DFT results

With r2SCAN, we obtain for the (101̄0) facet of ScRu₆P₄ [P6̄m2, #187] (top layer a half layer of Ru, then 2 P and, on the other side, top layer a half layer of Ru, then 2 Ru) an average surface energy of 2.39 J/m2 and a mean tensile surface stress τ (in-plane average) of 1.7 N/m.
With DD-RSH-CAM, we obtain for an oxygen-site vacancy in monoclinic lanthanum orthovanadate (Wyckoff position 4e at (0.39, 0.22, 0.12)) (remark: further charges may be stable) a (+2/+1) CTL above the VBM of 3.39 eV, a (+2/+1) CTL below the CBM of 3.30 eV, a (+1/0) CTL above the VBM of 6.14 eV and a (+1/0) CTL below the CBM of 0.54 eV.
With r²SCAN+rVV10, we obtain for the (1 1 0) facet of Hg₂BeTe₃ [Cmc2₁, #36] (top layer Te, then HgBeTe) a γ_surf of 0.32 J/m2.
With r²SCAN+U, we obtain for the (0 0 1) facet of Y₃WO₇ [C222₁, #20] (top layer 2 O, then YW, from the bulk band edges) an E_vac − E_VBM of 4.56 eV.
Calculations on the (101̄1) facet of Rb₅InPb₈ [R3̄m, #166] (top layer a half layer of Rb, then Rb and Pb, from the bulk band edges) with r2SCAN yield an EA of 2.10 eV.
Calculations on germanium incorporated on the gallium sublattice adjacent to the hydrogen interstitial in monoclinic gallia with HSE06 yield a pairing energy (> 0 is attractive) for Fermi level at the host's own trapped hole's level of -0.36 eV, a pairing energy (> 0 is attractive) for EF at midgap of -0.36 eV, a pairing energy (> 0 is attractive) for EF at the CBM of 0.49 eV and a pairing energy (> 0 is attractive) for neutral pair from neutral constituents of 0.49 eV.
With r2SCAN, we obtain for a neutral sulfur-site vacancy in La₂ZrS₅ [Pnma, #62] (under sulfur-rich conditions, 8d position at fractional coordinates 0.08, 0.53, 0.67) an unrelaxed formation energy E_f of 3.90 eV.
Calculations on the (0 0 1) facet of NbMn₂P₁₂ [C2/c, #15] (top layer P, then Mn, from the bulk band edges) with r2SCAN yield an EA of 4.73 eV.
With r²SCAN with HSE06 band edges, we obtain for chlorine incorporated on the oxygen sublattice in two-layer pseudowollastonite (monocalcium silicate) [C2/c, #15] (8f (0.23, 0.4, 0.39), growth conditions giving the lowest defect formation energy) a formation energy for EF in the middle of the band gap of 1.53 eV.
Calculations on the (0 1 1) facet of Ba₃SrMo₄O₁₆ [P1, #1] (top layer 2 O, then 2 O and BaSrMo₂, from the bulk band edges) with r2SCAN yield an E_vac − E_VBM of 7.47 eV.
With r²SCAN+rVV10, we obtain for the (1 1 1̄) facet of C₆H₈MnO₄ [C2/c, #15] (top layer H, then H and MnHO, from the bulk band edges) an E_vac − E_VBM of 5.11 eV.
Calculations on a bismuth-site vacancy in LuBiO₃ [C2/c, #15] with r²SCAN with HSE06 band edges (remark: further charges may be stable) yield a number of unpaired electrons per defect of charge +1 of 2, a number of unpaired electrons per defect of charge -1 of 0.00, a number of unpaired electrons per defect of charge -2 of 1 and a number of unpaired electrons per defect of charge -3 of 0.00.
Calculations on a random alloy of GeSe₀.₈₇₅Te₀.₁₂₅ [Pnma, #62] with HSE06 yield a calculated band gap Eg of 1.25 eV.
With HSE06, we obtain for the (1 0 0) facet of orthorhombic Sr₂VO₄ (top layer O, then SrO, from the bulk band edges) (remark: The ionisation energy lies outside the usual range, so it may be wrong) an EA of 1.49 eV.
With HSE06, we obtain for the (0 1 0) facet of YBiO₃ [Pnma, #62] (top layer a half layer of BiO, then O, from the bulk band edges) an E_vac − E_VBM of 5.25 eV.
With HSE06, we obtain for nitrogen incorporated on the arsenic sublattice adjacent to the hydrogen interstitial in zinc-blende gallium(III) arsenide [F4̄3m, #216] a (+1/0) CTL above the VBM of 1.01 eV and a (+1/0) CTL below the CBM of 0.33 eV.